Computed values

Within DFT (PBE), Hf2PtNiSn2 in R3m, #160 is found to have a conduction-band effective mass of 0.80 m_e.
Within DFT (PBE), Al3Ga3As4P2 in Cm, #8 is found to have a conduction-band effective mass of 0.10 m_e.
SrAl2HfO6 in R32, #155 was studied in rev-vdW-DF2+U, where its conduction-band effective mass equals 0.67 m_e.
ordered CsPbCl1.5Br1.5 in Pmmm, #47 was studied in DFT (PBE), where its conduction-band effective mass equals 0.19 m_e.
ordered PbZr0.5Ti0.5O3 in R3m, #160 (+1% (0001) biaxial strain) was studied in mBJ, where its conduction-band effective mass equals 2.10 m_e.
Within GLLB-SC, YScTa2O8 in P2 (+0.8% biaxial strain in the (001) plane) (remark: doubtful) is found to have a conduction-band effective mass of 2.19 m_e.
ordered Hf0.25Zr0.5Ti0.25O2 in I-42m, #121 was studied in r2SCAN meta-GGA, where its conduction-band effective mass equals 2.95 m_e.
Within PBE+D4, ordered Mg0.25Zn0.75O in P3m1, #156 (+3% (0001) biaxial strain) is found to have a conduction-band effective mass of 0.19 m_e.
Within DFT (PBEsol), Ga2LuAlO6 in R3, #146 is found to have a conduction-band effective mass of 0.31 m_e.
Within DFT-LDA, Ca2OF2 in Cmmm, #65 (P = 4.5 GPa) is found to have a conduction-band effective mass of 0.64 m_e.
ordered GaP0.5As0.5 in P3m1, #156 was studied in DFT-LDA, where its conduction-band effective mass equals 0.15 m_e.
Within DFT (PBE), InAlO3 in I4/mcm, #140 is found to have a conduction-band effective mass of 0.22 m_e.
ordered Sc0.5Al0.25In0.25N in Pmm2, #25 (-2.4% biaxial strain parallel to (001), zero out-of-plane strain) was studied in DFT (PBEsol) (remark: doubtful), where its conduction-band effective mass equals 0.52 m_e.
Within r2SCAN meta-GGA, NaAgSe in I4/mmm, #139 is found to have a conduction-band effective mass of 0.38 m_e.
LaBiAl2O6 in Fm-3m was studied in DFT (PBEsol), where its conduction-band effective mass equals 0.24 m_e.
Within DFT (PBEsol), BaSrZr2O6 in P4/mmm (+1.6% uniaxial strain along [100], other dimensions held) (remark: doubtful: the result may have an error that comes from the set-up or the analysis) is found to have a conduction-band effective mass of 0.49 m_e.